Within PBEsol ΔSCF on r2SCAN+rVV10 geometries, a surface Ru atom (bonded to O and 9 Ru, and to Cl of the adsorbate; 1.1 Å below the adsorbate-free surface's top heavy atom; one of 6 alike) beside reacted GaCl3 (split into ClGa (on Ru) and 2 × Cl (on Ru)) on Ru(0001)-p(2×2)-O (θ = 1/4, hcp sites) (coverage = 0.99/nm2) (remark: its lab check passed, but had no case like this; other products may be lower) is found to have an E_B(Ru 3d5/2) (E_F = 0, calibrated to one experimental line) of 280.24 eV and a Ru 3d5/2 BE shift from the substrate signal of 0.25 eV.